Compound  Symmetry  Theory  Real part of the dielectric constant at a wavelength of 633 nm  Imaginary permittivity ε″ at 633 nm
GaMgPd₂  No. 63  r2SCAN meta-GGA  -8.0  4.7
AlCuSi  No. 216  r2SCAN meta-GGA  20  18
GaIn₂Pt₂  No. 71  r2SCAN meta-GGA  -5.6  14
CaCu₂Ga  No. 194  r2SCAN meta-GGA  -6.9  4.7
MgZr9In2  P4/mmm  r2SCAN meta-GGA  -4.7  20
Hf₆N₂O  No. 162  r2SCAN meta-GGA  7.9  13
Ba₂MgSn₇  No. 115  r2SCAN meta-GGA  0.75  26
Zr2PdPtCu2In2  P-4m2  r2SCAN meta-GGA  1.2  15